Simulation summary

Mn2PBr in R3m
functional: MACE-MPA-0 (machine-learned potential)
remark: doubtful: it includes the strain energy of another functional's geometry
energy of formation: -0.1 eV/atom

NbRu3O8 in Cmmm
functional: DFT-LDA
remark: doubtful: it includes the strain energy of another functional's geometry
energy of formation: -1.8 eV/atom